Simulation summary

Compound & Case & Theory & Remark & Core-level Mo 3d5/2 binding energy (from the Fermi level, calibrated to one measured line) [eV] & Core-level Mo 3d5/2 binding-energy shift (relative to the substrate's own line) [eV] \\
\hline
Mo(110) slab with a p(2×1) array of O adatoms in threefold-coordinated hollows (½ monolayer) & surface Mo atom (bonded to O and 10 Mo, and to Cl of the adsorbate; 1.1 Å below the adsorbate-free surface's top heavy atom; one of 2 alike) beside reacted BCl3 (split into BCl2 (on Mo and O) and Cl (on Mo)), θ = 0.89 nm⁻² & PBEsol ΔSCF on r2SCAN+rVV10 geometries & its lab check passed, but had no case like this; other products may be lower & 228.02 & 0.12 \\